The (010) surface of Pb3TeO4I2 (Amm2) (5.7 Å film) was studied in r2SCAN, where its theoretical direct gap Eg,dir equals 2.502 eV.

Within v2-sregTM, the (100) facet of tetragonal Hf4GeSi (#97) (9.8 Å film) is found to have a theoretical band-gap energy of 0.0 eV.

Within HSE06, a neutral Sn-on-Sr antisite in SrSnSeTe (Pmm2) (32-atom cell) is found to have a theoretical width of the largest electronic gap close to EF of 0.852 eV and a theoretical ε(lowest unoccupied) − ε(highest occupied) of 0.852 eV.

A neutral Hf-on-Ir antisite (11-fold site) in HfIr6Si4 (P-6m2) (33-atom cell) was studied in PBEsol, where its DOS within ~0.4 eV of EF equals 0.368 states/eV per atom.

A 2D form of trigonal ZrP2O6F2 (#164) (2 layers) was studied in r2SCAN, where its ionisation energy equals 8.3 eV.

Within PBEsol, orthorhombic CaAg2Ge2 (#69) is found to have a DOS within ~0.4 eV of EF of 0.320 states/eV per atom.

The (110) facet of tetragonal Ca5Mg4Y (#123) (8.2 Å film) was studied in r2SCAN, where its mean nearest-neighbour distance equals 3.348 Å, its vertical distance between the film's topmost and bottommost nuclei equals 5.611 Å and its minimum interatomic distance equals 3.222 Å.

Cd substituting for In in Pd3InSn2 (C2/m) (1 in 6) was studied in HSE06, where its ΔE_sub equals 0.5 eV.